Relaxed structures from a DFT study of Ta at the Σ13 (320)[001] symmetric tilt grain boundary in fcc Cu

They can include metastable forms and reference structures, such as a clean host or a free molecule. Learned potentials proposed many of the starting structures, and made any amorphous part.

A periodic cell (Cu149Ta), relaxed in r2SCAN with the first 24 atoms held:
150
Lattice="5.3635 6.4461 0 -5.3635 6.4461 0 0 0 25.2424" pbc="T T T"
Cu -1.787 2.502 0
Cu 1.788 2.502 0
Cu -3.575 6.273 0
Cu 0 6.273 0
Cu 3.576 6.273 0
Cu 0 8.948 0
Cu -1.787 4.928 1.133
Cu 1.788 4.928 1.133
Cu 0 11.374 1.133
Cu 0 1.008 1.271
Cu -1.787 7.453 1.271
Cu 1.788 7.454 1.271
Cu 0 3.432 1.736
Cu -1.787 9.878 1.736
Cu 1.788 9.878 1.736
Cu 0 3.432 23.506
Cu -1.787 9.878 23.506
Cu 1.788 9.878 23.506
Cu 0 1.008 23.971
Cu -1.787 7.453 23.971
Cu 1.788 7.454 23.971
Cu -1.787 4.928 24.109
Cu 1.788 4.928 24.109
Cu 0 11.374 24.109
Cu -3.576 5.951 2.444
Cu 0 5.953 2.448
Cu 3.576 5.952 2.448
Cu -3.576 8.448 2.711
Cu 0 8.45 2.71
Cu 3.576 8.449 2.711
Cu -1.787 4.425 3.433
Cu 1.788 4.424 3.433
Cu 0 10.871 3.433
Cu 0 0.506 3.809
Cu -1.787 6.953 3.807
Cu 1.788 6.954 3.81
Cu 0.002 2.955 4.277
Cu -1.79 9.402 4.277
Cu 1.788 9.401 4.277
Cu -3.574 5.44 4.87
Cu 0.005 5.435 4.874
Cu 3.572 5.435 4.874
Cu -0.002 7.932 5.249
Cu -3.575 7.93 5.254
Cu 3.578 7.931 5.25
Cu -1.786 3.942 5.841
Cu 0 10.388 5.841
Cu 1.788 3.94 5.852
Cu -1.782 6.425 6.296
Cu 1.789 6.432 6.301
Cu -0.005 12.871 6.297
Cu 1.788 8.916 6.75
Cu 0.002 2.468 6.751
Cu -1.788 8.914 6.751
Cu -3.575 4.926 7.335
Cu 0.007 4.928 7.344
Cu 3.571 4.929 7.345
Cu -3.575 7.413 7.716
Cu 0.001 7.422 7.725
Cu 3.576 7.422 7.726
Cu -1.777 3.461 8.303
Cu 1.79 3.452 8.331
Cu -0.009 9.906 8.304
Cu -1.788 5.907 8.786
Cu 1.789 5.905 8.796
Cu 0.002 12.354 8.788
Cu 0.01 1.98 9.166
Cu -1.797 8.425 9.167
Cu 1.79 8.436 9.158
Cu -3.575 4.417 9.868
Cu 0.012 4.415 9.883
Cu 3.567 4.414 9.885
Cu -3.574 6.913 10.161
Cu 0.005 6.91 10.153
Cu 3.572 6.907 10.154
Cu -1.775 2.98 10.812
Cu -0.01 9.425 10.816
Cu 1.787 2.973 10.892
Cu -1.77 5.422 11.333
Cu 1.789 5.388 11.347
Cu -0.015 11.867 11.335
Cu -0.015 1.493 11.485
Cu -1.772 7.94 11.485
Cu 1.79 7.915 11.474
Cu -0.036 3.899 12.621
Cu -3.574 6.633 12.622
Cu 0.011 6.584 12.621
Cu 3.566 6.583 12.622
Cu -1.752 10.346 12.623
Ta 1.792 10.353 12.622
Cu -0.014 1.494 13.758
Cu -1.771 7.94 13.759
Cu 1.788 7.917 13.769
Cu -1.77 5.422 13.909
Cu 1.788 5.39 13.897
Cu -0.015 11.868 13.91
Cu -1.775 2.98 14.43
Cu 1.789 2.974 14.352
Cu -0.01 9.426 14.429
Cu -3.574 6.913 15.083
Cu 0.005 6.909 15.089
Cu 3.572 6.909 15.09
Cu -3.575 4.418 15.375
Cu 0.011 4.414 15.36
Cu 3.566 4.415 15.359
Cu 0.011 1.98 16.076
Cu -1.796 8.426 16.077
Cu 1.789 8.437 16.085
Cu 1.788 5.905 16.447
Cu -1.788 5.908 16.456
Cu 0.002 12.354 16.457
Cu -1.777 3.461 16.939
Cu 1.788 3.452 16.913
Cu -0.009 9.907 16.939
Cu -3.575 7.413 17.527
Cu 0.002 7.422 17.518
Cu 3.576 7.422 17.518
Cu -3.575 4.927 17.907
Cu 0.006 4.929 17.898
Cu 3.57 4.929 17.898
Cu 0.002 2.468 18.491
Cu -1.788 8.914 18.492
Cu 1.789 8.917 18.494
Cu -1.782 6.425 18.947
Cu 1.788 6.432 18.942
Cu -0.005 12.872 18.947
Cu -1.786 3.943 19.401
Cu 1.788 3.94 19.391
Cu -0.001 10.389 19.401
Cu -3.575 7.931 19.989
Cu -0.001 7.932 19.994
Cu 3.579 7.932 19.993
Cu -3.575 5.441 20.372
Cu 0.005 5.435 20.368
Cu 3.572 5.435 20.368
Cu 0.002 2.955 20.966
Cu -1.789 9.402 20.966
Cu 1.789 9.401 20.966
Cu 0.001 0.507 21.434
Cu -1.788 6.953 21.434
Cu 1.788 6.954 21.433
Cu -1.787 4.425 21.809
Cu 1.788 4.424 21.809
Cu 0 10.871 21.809
Cu -3.575 8.449 22.531
Cu 0 8.45 22.533
Cu 3.576 8.45 22.531
Cu -3.575 5.951 22.798
Cu 0 5.952 22.794
Cu 3.576 5.953 22.795

A periodic cell (Cu150Ta), relaxed in r2SCAN with the first 24 atoms held:
151
Lattice="5.3635 6.4461 0 -5.3635 6.4461 0 0 0 25.2424" pbc="T T T"
Cu -1.787 2.502 0
Cu 1.788 2.502 0
Cu -3.575 6.273 0
Cu 0 6.273 0
Cu 3.576 6.273 0
Cu 0 8.948 0
Cu -1.787 4.928 1.133
Cu 1.788 4.928 1.133
Cu 0 11.374 1.133
Cu 0 1.008 1.271
Cu -1.787 7.453 1.271
Cu 1.788 7.454 1.271
Cu 0 3.432 1.736
Cu -1.787 9.878 1.736
Cu 1.788 9.878 1.736
Cu 0 3.432 23.506
Cu -1.787 9.878 23.506
Cu 1.788 9.878 23.506
Cu 0 1.008 23.971
Cu -1.787 7.453 23.971
Cu 1.788 7.454 23.971
Cu -1.787 4.928 24.109
Cu 1.788 4.928 24.109
Cu 0 11.374 24.109
Cu -0.001 5.947 2.438
Cu 3.576 5.948 2.435
Cu -3.575 5.952 2.437
Cu -3.576 8.444 2.698
Cu 0.002 8.443 2.698
Cu 3.573 8.442 2.7
Cu -1.791 4.416 3.419
Cu 1.788 4.415 3.41
Cu 0.006 10.864 3.417
Cu 0 0.497 3.792
Cu -1.787 6.945 3.794
Cu 1.788 6.936 3.795
Cu -0.007 2.942 4.251
Cu -1.781 9.388 4.25
Cu 1.789 9.386 4.255
Cu -3.569 5.427 4.849
Cu -0.008 5.418 4.85
Cu 3.582 5.423 4.845
Cu -3.577 7.918 5.228
Cu 0.01 7.908 5.227
Cu 3.569 7.907 5.23
Cu -1.8 3.921 5.818
Cu 1.787 3.925 5.777
Cu 0.011 10.371 5.807
Cu -1.784 6.416 6.276
Cu 1.784 6.386 6.276
Cu 0.006 12.856 6.268
Cu -0.021 2.443 6.703
Cu -1.767 8.892 6.701
Cu 1.789 8.883 6.722
Cu -3.57 4.919 7.298
Cu -0.024 4.899 7.306
Cu 3.591 4.902 7.296
Cu -3.571 7.41 7.7
Cu 0.022 7.377 7.7
Cu 3.557 7.372 7.689
Cu 1.785 3.436 8.145
Cu -1.815 3.424 8.28
Cu 0.037 9.88 8.25
Cu 0.008 12.345 8.745
Cu 1.78 5.83 8.78
Cu -1.797 5.885 8.763
Cu -0.047 1.947 9.105
Cu -1.731 8.395 9.097
Cu 1.796 8.371 9.149
Cu -3.573 4.411 9.812
Cu -0.063 4.376 9.84
Cu 3.645 4.396 9.819
Cu -0.002 6.841 10.145
Cu 3.552 6.849 10.138
Cu -3.569 6.906 10.132
Cu 1.807 2.953 10.427
Cu -1.871 2.935 10.823
Cu 0.066 9.384 10.756
Cu -1.837 5.369 11.312
Cu 0.064 11.866 11.282
Cu -0.064 1.474 11.439
Cu 1.777 5.274 11.353
Cu -1.754 7.903 11.447
Cu 1.761 7.833 11.483
Cu 1.706 2.512 12.621
Cu -0.264 3.898 12.624
Cu -3.575 6.519 12.621
Cu -0.024 6.489 12.622
Cu 3.577 6.554 12.622
Ta -1.57 10.345 12.621
Cu 1.722 10.29 12.621
Cu -0.064 1.473 13.804
Cu 1.762 7.834 13.76
Cu -1.754 7.905 13.795
Cu 1.777 5.275 13.893
Cu -1.838 5.371 13.933
Cu 0.065 11.866 13.96
Cu -1.869 2.935 14.423
Cu 0.067 9.384 14.486
Cu 1.807 2.955 14.816
Cu -0.002 6.843 15.099
Cu 3.552 6.849 15.105
Cu -3.568 6.906 15.11
Cu -3.573 4.411 15.432
Cu -0.064 4.378 15.404
Cu 3.646 4.396 15.424
Cu -0.046 1.948 16.139
Cu -1.731 8.396 16.146
Cu 1.796 8.371 16.094
Cu 1.78 5.83 16.464
Cu -1.798 5.886 16.48
Cu 0.008 12.347 16.496
Cu -1.816 3.424 16.964
Cu 0.037 9.881 16.992
Cu 1.786 3.437 17.098
Cu -3.57 7.41 17.543
Cu 0.021 7.377 17.544
Cu 3.557 7.372 17.553
Cu -3.571 4.919 17.945
Cu -0.025 4.899 17.937
Cu 3.592 4.903 17.946
Cu -0.021 2.443 18.54
Cu -1.766 8.892 18.542
Cu 1.789 8.883 18.52
Cu -1.785 6.416 18.967
Cu 1.784 6.387 18.967
Cu 0.007 12.856 18.974
Cu -1.8 3.921 19.425
Cu 0.011 10.371 19.435
Cu 1.787 3.925 19.466
Cu -3.577 7.918 20.015
Cu 0.011 7.909 20.017
Cu 3.569 7.908 20.012
Cu -3.57 5.427 20.395
Cu -0.008 5.418 20.392
Cu 3.581 5.423 20.397
Cu -0.007 2.942 20.992
Cu -1.78 9.388 20.992
Cu 1.789 9.386 20.987
Cu -0.001 0.498 21.449
Cu -1.787 6.945 21.448
Cu 1.788 6.936 21.448
Cu -1.791 4.416 21.823
Cu 1.788 4.416 21.833
Cu 0.006 10.864 21.824
Cu -3.576 8.444 22.544
Cu 0.002 8.443 22.545
Cu 3.573 8.442 22.543
Cu -0.001 5.949 22.805
Cu 3.577 5.948 22.807
Cu -3.576 5.952 22.805

A periodic cell (Cu149Ta), relaxed in r2SCAN with the first 24 atoms held:
150
Lattice="5.3635 6.4461 0 -5.3635 6.4461 0 0 0 25.2424" pbc="T T T"
Cu -1.787 2.502 0
Cu 1.788 2.502 0
Cu -3.575 6.273 0
Cu 0 6.273 0
Cu 3.576 6.273 0
Cu 0 8.948 0
Cu -1.787 4.928 1.133
Cu 1.788 4.928 1.133
Cu 0 11.374 1.133
Cu 0 1.008 1.271
Cu -1.787 7.453 1.271
Cu 1.788 7.454 1.271
Cu 0 3.432 1.736
Cu -1.787 9.878 1.736
Cu 1.788 9.878 1.736
Cu 0 3.432 23.506
Cu -1.787 9.878 23.506
Cu 1.788 9.878 23.506
Cu 0 1.008 23.971
Cu -1.787 7.453 23.971
Cu 1.788 7.454 23.971
Cu -1.787 4.928 24.109
Cu 1.788 4.928 24.109
Cu 0 11.374 24.109
Cu -3.574 5.945 2.45
Cu 0.001 5.945 2.452
Cu 3.575 5.945 2.451
Cu -3.574 8.444 2.713
Cu 0 8.442 2.717
Cu 3.574 8.443 2.714
Cu -1.784 4.411 3.436
Cu 1.785 4.411 3.436
Cu 0.001 10.864 3.436
Cu 0.001 0.495 3.813
Cu -1.787 6.94 3.813
Cu 1.787 6.939 3.814
Cu 0 2.94 4.281
Cu -1.783 9.389 4.282
Cu 1.783 9.388 4.282
Cu -3.568 5.416 4.878
Cu 0.001 5.419 4.885
Cu 3.57 5.416 4.879
Cu -3.571 7.915 5.252
Cu 0 7.913 5.262
Cu 3.572 7.915 5.251
Cu -1.784 3.92 5.854
Cu 1.786 3.92 5.855
Cu 0 10.368 5.861
Cu -1.783 6.405 6.309
Cu 1.784 6.405 6.31
Cu 0 12.848 6.283
Cu 0.001 2.448 6.755
Cu -1.787 8.893 6.763
Cu 1.787 8.893 6.762
Cu -3.57 4.897 7.349
Cu 0.001 4.898 7.369
Cu 3.572 4.897 7.351
Cu -3.58 7.394 7.713
Cu 0.001 7.396 7.733
Cu 3.579 7.394 7.713
Cu -1.797 3.431 8.335
Cu 1.798 3.43 8.336
Cu 0.001 9.861 8.374
Cu 0.001 12.302 8.748
Cu -1.794 5.884 8.803
Cu 1.794 5.881 8.804
Cu -0.001 1.952 9.16
Cu -1.786 8.398 9.192
Cu 1.788 8.398 9.191
Cu -0.001 4.343 9.9
Cu -3.587 4.39 9.903
Cu 3.589 4.388 9.906
Cu -3.644 6.859 10.132
Cu 3.646 6.857 10.131
Cu 0 6.828 10.16
Cu -1.816 2.948 10.882
Cu 1.813 2.948 10.88
Ta 0.004 9.314 11.157
Cu -1.782 5.336 11.361
Cu 1.78 5.333 11.361
Cu 0.001 11.875 11.357
Cu -0.001 1.521 11.495
Cu -1.911 7.748 11.455
Cu 1.913 7.741 11.454
Cu 0 3.936 12.646
Cu -3.615 6.562 12.647
Cu 3.616 6.559 12.647
Cu 0 6.651 12.604
Cu -1.872 10.429 12.684
Cu 1.871 10.433 12.684
Cu -1.803 8.037 13.701
Cu 1.803 8.039 13.699
Cu 0 1.517 13.763
Cu -1.754 5.494 13.916
Cu 1.755 5.495 13.916
Cu 0 11.886 13.935
Cu 0 9.496 14.292
Cu 1.759 3.05 14.391
Cu -1.758 3.05 14.391
Cu -3.559 6.971 15.074
Cu 0 7.002 15.056
Cu 3.56 6.971 15.073
Cu -3.56 4.468 15.35
Cu 0 4.486 15.366
Cu 3.559 4.469 15.35
Cu -1.79 8.491 16.041
Cu 1.791 8.491 16.04
Cu 0 2.042 16.066
Cu -1.777 5.968 16.444
Cu 1.778 5.968 16.444
Cu 0 12.411 16.436
Cu -1.786 3.507 16.918
Cu 1.786 3.506 16.919
Cu 0 9.952 16.884
Cu -3.571 7.47 17.508
Cu 0.001 7.474 17.499
Cu 3.57 7.47 17.507
Cu -3.575 4.972 17.878
Cu 0 4.974 17.896
Cu 3.575 4.973 17.879
Cu 0 2.507 18.486
Cu -1.784 8.957 18.474
Cu 1.784 8.957 18.473
Cu 0 0.021 18.928
Cu -1.788 6.468 18.937
Cu 1.788 6.468 18.937
Cu -1.789 3.974 19.387
Cu 1.789 3.975 19.387
Cu 0 10.425 19.375
Cu -3.574 7.962 19.984
Cu 0.001 7.961 19.979
Cu 3.574 7.961 19.983
Cu -3.578 5.464 20.357
Cu -0.001 5.462 20.365
Cu 3.577 5.464 20.357
Cu 0 2.979 20.962
Cu -1.784 9.424 20.956
Cu 1.785 9.424 20.955
Cu 0 0.526 21.425
Cu -1.787 6.972 21.43
Cu 1.787 6.972 21.43
Cu -1.792 4.441 21.803
Cu 1.791 4.441 21.803
Cu 0 10.887 21.801
Cu -3.574 8.46 22.526
Cu 0 8.459 22.526
Cu 3.575 8.46 22.525
Cu -3.578 5.959 22.792
Cu 0 5.959 22.795
Cu 3.576 5.96 22.793

A periodic cell (Cu149Ta), relaxed in r2SCAN with the first 24 atoms held:
150
Lattice="5.3635 6.4461 0 -5.3635 6.4461 0 0 0 25.2424" pbc="T T T"
Cu -1.787 2.502 0
Cu 1.788 2.502 0
Cu -3.575 6.273 0
Cu 0 6.273 0
Cu 3.576 6.273 0
Cu 0 8.948 0
Cu -1.787 4.928 1.133
Cu 1.788 4.928 1.133
Cu 0 11.374 1.133
Cu 0 1.008 1.271
Cu -1.787 7.453 1.271
Cu 1.788 7.454 1.271
Cu 0 3.432 1.736
Cu -1.787 9.878 1.736
Cu 1.788 9.878 1.736
Cu 0 3.432 23.506
Cu -1.787 9.878 23.506
Cu 1.788 9.878 23.506
Cu 0 1.008 23.971
Cu -1.787 7.453 23.971
Cu 1.788 7.454 23.971
Cu -1.787 4.928 24.109
Cu 1.788 4.928 24.109
Cu 0 11.374 24.109
Cu 0.004 5.944 2.447
Cu 3.572 5.944 2.447
Cu -3.576 5.951 2.442
Cu -3.576 8.445 2.713
Cu -0.001 8.443 2.71
Cu 3.577 8.443 2.71
Cu -1.789 4.414 3.434
Cu 1.787 4.415 3.435
Cu 0.002 10.86 3.433
Cu -0.005 0.492 3.805
Cu -1.783 6.938 3.804
Cu 1.788 6.944 3.811
Cu -0.001 2.943 4.278
Cu -1.788 9.389 4.277
Cu 1.787 9.388 4.279
Cu -3.576 5.418 4.868
Cu 0.004 5.424 4.873
Cu 3.573 5.423 4.874
Cu -3.575 7.906 5.237
Cu -0.002 7.915 5.251
Cu 3.576 7.915 5.251
Cu -1.78 3.926 5.848
Cu 1.789 3.922 5.849
Cu -0.008 10.371 5.847
Cu -1.793 6.406 6.292
Cu 1.788 6.41 6.304
Cu 0.005 12.853 6.294
Cu 0.016 2.44 6.747
Cu -1.804 8.886 6.748
Cu 1.787 8.902 6.738
Cu 0.002 4.905 7.342
Cu 3.574 4.905 7.343
Cu -3.577 4.896 7.353
Cu -3.576 7.394 7.721
Cu -0.012 7.4 7.713
Cu 3.585 7.399 7.714
Cu -1.761 3.413 8.324
Cu 1.787 3.431 8.323
Cu -0.028 9.86 8.325
Cu -1.767 5.899 8.79
Cu 1.787 5.872 8.793
Cu -0.023 12.346 8.794
Cu 1.786 8.35 9.118
Cu 0.01 1.985 9.191
Cu -1.797 8.431 9.193
Cu 0.012 4.426 9.888
Cu 3.562 4.429 9.887
Ta -3.576 4.338 9.999
Cu -3.576 6.915 10.134
Cu -0.002 6.938 10.177
Cu 3.574 6.941 10.177
Cu 1.788 3.039 10.88
Cu -0.152 9.42 11.047
Cu -1.64 2.973 11.051
Cu -1.686 5.418 11.407
Cu 1.788 5.489 11.354
Cu -0.104 11.863 11.409
Cu 0.096 1.431 11.501
Cu -1.885 7.877 11.503
Cu 1.785 8.073 11.456
Cu -3.576 6.488 12.641
Cu 0.033 6.709 12.636
Cu 3.541 6.711 12.636
Cu 0.093 3.958 12.671
Cu -1.884 10.402 12.671
Cu 1.786 10.385 12.698
Cu 0.027 1.524 13.759
Cu -1.814 7.97 13.761
Cu 1.787 8.031 13.755
Cu -1.735 5.452 13.926
Cu 1.788 5.484 13.912
Cu -0.054 11.898 13.927
Cu -1.751 3.033 14.381
Cu 1.788 3.033 14.402
Cu -0.036 9.479 14.383
Cu -3.576 6.934 15.081
Cu 0.007 6.967 15.081
Cu 3.57 6.967 15.081
Cu -3.575 4.45 15.344
Cu 0.021 4.463 15.377
Cu 3.553 4.462 15.378
Cu 0.006 2.024 16.069
Cu -1.794 8.471 16.07
Cu 1.789 8.479 16.066
Cu -1.78 5.944 16.448
Cu -0.007 12.391 16.449
Cu 1.788 5.957 16.462
Cu -1.783 3.493 16.914
Cu 1.787 3.491 16.936
Cu -0.004 9.939 16.915
Cu -3.576 7.452 17.514
Cu -0.002 7.459 17.518
Cu 3.578 7.459 17.518
Cu -3.576 4.96 17.885
Cu 0.001 4.96 17.901
Cu 3.574 4.96 17.901
Cu 0 2.498 18.491
Cu -1.788 8.945 18.491
Cu 1.789 8.946 18.484
Cu 0.002 0.011 18.941
Cu -1.789 6.457 18.941
Cu 1.788 6.459 18.947
Cu -1.79 3.967 19.389
Cu 1.788 3.968 19.398
Cu 0.002 10.413 19.389
Cu -3.576 7.954 19.99
Cu 0.001 7.954 19.991
Cu 3.576 7.953 19.991
Cu -3.575 5.455 20.363
Cu -0.003 5.458 20.367
Cu 3.578 5.458 20.367
Cu -0.001 2.973 20.965
Cu -1.786 9.419 20.964
Cu 1.788 9.417 20.962
Cu 0.002 0.521 21.433
Cu -1.79 6.967 21.432
Cu 1.788 6.967 21.436
Cu -1.788 4.437 21.806
Cu 1.788 4.437 21.807
Cu 0.001 10.883 21.806
Cu -3.575 8.458 22.531
Cu 0.001 8.457 22.531
Cu 3.576 8.457 22.53
Cu -3.575 5.956 22.794
Cu -0.001 5.958 22.795
Cu 3.577 5.958 22.796

A periodic cell (Cu149Ta), relaxed in r2SCAN with the first 24 atoms held:
150
Lattice="5.3635 6.4461 0 -5.3635 6.4461 0 0 0 25.2424" pbc="T T T"
Cu -1.787 2.502 0
Cu 1.788 2.502 0
Cu -3.575 6.273 0
Cu 0 6.273 0
Cu 3.576 6.273 0
Cu 0 8.948 0
Cu -1.787 4.928 1.133
Cu 1.788 4.928 1.133
Cu 0 11.374 1.133
Cu 0 1.008 1.271
Cu -1.787 7.453 1.271
Cu 1.788 7.454 1.271
Cu 0 3.432 1.736
Cu -1.787 9.878 1.736
Cu 1.788 9.878 1.736
Cu 0 3.432 23.506
Cu -1.787 9.878 23.506
Cu 1.788 9.878 23.506
Cu 0 1.008 23.971
Cu -1.787 7.453 23.971
Cu 1.788 7.454 23.971
Cu -1.787 4.928 24.109
Cu 1.788 4.928 24.109
Cu 0 11.374 24.109
Cu -3.574 5.948 2.446
Cu 0.001 5.947 2.445
Cu 3.574 5.948 2.447
Cu -3.574 8.446 2.709
Cu 0.001 8.447 2.711
Cu 3.574 8.445 2.71
Cu -1.785 4.418 3.433
Cu 1.786 4.418 3.433
Cu 0.001 10.864 3.432
Cu 0 0.503 3.796
Cu -1.782 6.944 3.805
Cu 1.783 6.944 3.806
Cu 0 2.945 4.277
Cu -1.79 9.394 4.273
Cu 1.79 9.393 4.273
Cu -3.572 5.425 4.869
Cu 0 5.424 4.877
Cu 3.575 5.425 4.869
Cu -3.57 7.916 5.242
Cu 3.569 7.915 5.244
Cu 0 7.923 5.251
Cu -1.785 3.926 5.847
Cu 1.786 3.926 5.846
Cu 0 10.375 5.844
Cu -1.782 6.415 6.293
Cu 1.783 6.415 6.295
Cu 0 12.863 6.274
Cu 0 2.441 6.737
Cu -1.786 8.899 6.748
Cu 1.786 8.899 6.749
Cu -3.563 4.914 7.327
Cu 3.564 4.913 7.327
Cu 0.002 4.903 7.354
Cu -3.573 7.404 7.716
Cu 0 7.395 7.726
Cu 3.572 7.404 7.716
Cu -1.769 3.425 8.311
Cu 1.77 3.424 8.311
Cu 0.001 9.893 8.302
Cu -1.784 5.887 8.789
Cu 1.786 5.886 8.791
Cu -0.001 12.341 8.751
Cu 0 1.963 9.166
Cu -1.776 8.414 9.159
Cu 1.777 8.413 9.16
Cu -3.548 4.385 9.834
Cu 3.548 4.383 9.835
Cu 0 4.38 9.917
Cu -3.564 6.925 10.157
Cu 0 6.862 10.162
Cu 3.564 6.925 10.16
Cu 0.001 9.372 10.834
Cu -1.819 2.992 10.879
Cu 1.817 2.991 10.88
Cu -1.817 5.407 11.357
Cu 1.817 5.406 11.358
Ta 0 11.866 11.369
Cu -0.001 1.587 11.498
Cu -1.771 7.928 11.491
Cu 1.771 7.928 11.491
Cu -0.001 3.948 12.637
Cu 0.001 6.585 12.624
Cu -3.535 6.68 12.667
Cu 3.535 6.677 12.67
Cu -1.804 10.354 12.663
Cu 1.805 10.354 12.663
Cu 0.001 1.514 13.774
Cu -1.749 7.977 13.775
Cu 1.749 7.978 13.776
Cu -1.787 5.433 13.913
Cu 1.785 5.433 13.914
Cu 0 11.909 13.969
Cu -1.787 2.997 14.391
Cu 1.789 2.997 14.39
Cu 0 9.493 14.394
Cu -3.56 6.948 15.107
Cu 0 6.919 15.088
Cu 3.561 6.947 15.108
Cu 0 4.425 15.349
Cu -3.564 4.449 15.373
Cu 3.565 4.449 15.373
Cu 0 2.004 16.086
Cu -1.774 8.458 16.078
Cu 1.777 8.458 16.079
Cu -1.78 5.926 16.462
Cu 1.78 5.925 16.463
Cu 0.001 12.388 16.484
Cu -1.789 3.474 16.919
Cu 1.789 3.474 16.919
Cu 0 9.933 16.923
Cu -3.567 7.441 17.531
Cu 0 7.444 17.524
Cu 3.567 7.442 17.531
Cu -3.573 4.945 17.902
Cu 0 4.94 17.897
Cu 3.572 4.945 17.901
Cu 0 2.486 18.494
Cu -1.787 8.934 18.498
Cu 1.788 8.934 18.498
Cu -1.783 6.443 18.949
Cu 1.783 6.443 18.949
Cu 0 0.003 18.957
Cu -1.786 3.955 19.395
Cu 1.786 3.955 19.395
Cu 0.001 10.403 19.396
Cu -3.574 7.946 19.998
Cu 0 7.945 19.995
Cu 3.576 7.945 19.997
Cu -3.574 5.449 20.367
Cu 0 5.446 20.37
Cu 3.574 5.449 20.367
Cu 0 2.964 20.97
Cu -1.787 9.411 20.971
Cu 1.787 9.411 20.97
Cu 0 0.515 21.442
Cu -1.788 6.962 21.435
Cu 1.787 6.962 21.435
Cu -1.789 4.431 21.808
Cu 1.789 4.431 21.808
Cu 0 10.88 21.807
Cu -3.576 8.453 22.534
Cu 0 8.454 22.533
Cu 3.575 8.454 22.534
Cu -3.575 5.954 22.796
Cu 0 5.955 22.796
Cu 3.574 5.955 22.796

A periodic cell (Cu149Ta), relaxed in r2SCAN with the first 24 atoms held:
150
Lattice="5.3635 6.4461 0 -5.3635 6.4461 0 0 0 25.2424" pbc="T T T"
Cu -1.787 2.502 0
Cu 1.788 2.502 0
Cu -3.575 6.273 0
Cu 0 6.273 0
Cu 3.576 6.273 0
Cu 0 8.948 0
Cu -1.787 4.928 1.133
Cu 1.788 4.928 1.133
Cu 0 11.374 1.133
Cu 0 1.008 1.271
Cu -1.787 7.453 1.271
Cu 1.788 7.454 1.271
Cu 0 3.432 1.736
Cu -1.787 9.878 1.736
Cu 1.788 9.878 1.736
Cu 0 3.432 23.506
Cu -1.787 9.878 23.506
Cu 1.788 9.878 23.506
Cu 0 1.008 23.971
Cu -1.787 7.453 23.971
Cu 1.788 7.454 23.971
Cu -1.787 4.928 24.109
Cu 1.788 4.928 24.109
Cu 0 11.374 24.109
Cu 0 5.949 2.447
Cu 3.578 5.95 2.446
Cu -3.578 5.95 2.446
Cu -3.578 8.447 2.706
Cu 3.579 8.447 2.707
Cu 0 8.451 2.697
Cu -1.792 4.424 3.433
Cu 1.792 4.423 3.433
Cu 0 10.864 3.434
Cu -0.001 0.504 3.808
Cu -1.791 6.948 3.804
Cu 1.791 6.947 3.804
Cu 0 2.958 4.273
Cu -1.794 9.392 4.274
Cu 1.793 9.392 4.273
Cu -3.581 5.428 4.873
Cu 0 5.434 4.876
Cu 3.582 5.428 4.873
Cu -3.583 7.928 5.245
Cu 0 7.928 5.221
Cu 3.582 7.929 5.245
Cu -1.787 3.94 5.847
Cu 1.786 3.941 5.846
Cu 0 10.361 5.841
Cu -1.807 6.427 6.285
Cu 1.805 6.428 6.284
Cu 0.001 12.862 6.298
Cu 0 2.467 6.746
Cu -1.798 8.91 6.751
Cu 1.798 8.909 6.75
Cu -3.609 4.9 7.337
Cu 3.609 4.902 7.336
Cu 0 4.957 7.34
Cu -3.594 7.414 7.721
Cu -0.001 7.435 7.673
Cu 3.593 7.415 7.72
Cu -1.763 3.469 8.301
Cu 1.763 3.469 8.3
Cu 0 9.87 8.36
Cu -1.847 5.891 8.765
Cu 1.847 5.893 8.762
Cu -0.001 12.336 8.806
Cu 0 1.968 9.17
Cu -1.85 8.46 9.178
Cu 1.849 8.461 9.177
Cu -3.581 4.425 9.912
Cu 0 4.399 9.876
Cu 3.581 4.425 9.912
Cu -3.58 6.922 10.185
Ta -0.001 6.949 10.197
Cu 3.58 6.924 10.185
Cu -1.761 3.027 10.858
Cu 1.76 3.028 10.857
Cu -0.002 9.491 10.952
Cu -1.804 5.424 11.389
Cu 1.805 5.424 11.387
Cu -0.001 11.906 11.367
Cu 0.001 1.528 11.5
Cu -1.858 8.028 11.559
Cu 1.855 8.03 11.558
Cu -0.002 3.932 12.639
Cu -3.582 6.601 12.653
Cu 0 6.617 12.709
Cu 3.582 6.604 12.652
Cu -1.779 10.384 12.666
Cu 1.777 10.384 12.666
Cu 0.001 1.502 13.766
Cu -1.785 7.919 13.815
Cu 1.785 7.92 13.815
Cu -1.794 5.41 13.929
Cu 1.795 5.41 13.928
Cu -0.001 11.862 13.917
Cu -1.79 2.985 14.363
Cu 1.792 2.985 14.365
Cu 0 9.425 14.39
Cu -3.589 6.913 15.103
Cu 3.589 6.913 15.102
Cu 0 6.907 15.15
Cu -3.58 4.41 15.358
Cu 0 4.41 15.353
Cu 3.579 4.41 15.359
Cu 0 1.993 16.079
Cu -1.793 8.436 16.101
Cu 1.793 8.435 16.101
Cu -1.8 5.905 16.462
Cu 1.8 5.905 16.462
Cu 0 12.353 16.465
Cu -1.787 3.46 16.92
Cu 1.786 3.46 16.922
Cu 0 9.906 16.925
Cu -3.581 7.424 17.531
Cu 0 7.428 17.55
Cu 3.582 7.424 17.531
Cu -3.578 4.926 17.902
Cu 0 4.931 17.896
Cu 3.577 4.925 17.902
Cu 0 2.473 18.496
Cu -1.789 8.919 18.504
Cu 1.79 8.919 18.504
Cu -1.791 6.432 18.949
Cu 1.791 6.432 18.948
Cu 0 12.875 18.952
Cu -1.786 3.945 19.396
Cu 1.786 3.945 19.396
Cu 0 10.387 19.4
Cu -3.578 7.935 19.998
Cu 0 7.934 20.009
Cu 3.579 7.935 19.998
Cu -3.575 5.437 20.37
Cu 0 5.439 20.367
Cu 3.575 5.437 20.37
Cu 0.001 2.959 20.969
Cu -1.79 9.403 20.972
Cu 1.79 9.403 20.972
Cu 0 0.508 21.438
Cu -1.79 6.954 21.437
Cu 1.79 6.954 21.436
Cu -1.786 4.427 21.809
Cu 1.787 4.427 21.81
Cu 0.001 10.871 21.809
Cu -3.576 8.45 22.535
Cu 0.001 8.45 22.538
Cu 3.577 8.45 22.534
Cu -3.576 5.951 22.797
Cu 0 5.952 22.796
Cu 3.576 5.952 22.797
